Simulation summary

* IGZO [P2/m], (Ga_Zn–N_O) defect complex, S = 1/2 center in charge state +1 on the O site (2 Ga + 2 Zn, d_avg = 2.03 Å), symmetry close to Cs, host with ordered rows of Ga and Zn: DD-PBE0 on HSE06 geometries total net spin on gallium atoms -0.02 electrons, total net spin on indium atoms 0.00 electrons, total net spin on nitrogen atoms 0.85 electrons, total net spin on oxygen atoms 0.16 electrons, total net spin on zinc atoms 0.02 electrons
* gallium nitride, N_i defect, +2 charge state, S = 1/2, symmetry close to C1: PBEsol on HSE06 geometries total net spin on gallium atoms 0.11 electrons, total net spin on nitrogen atoms 0.89 electrons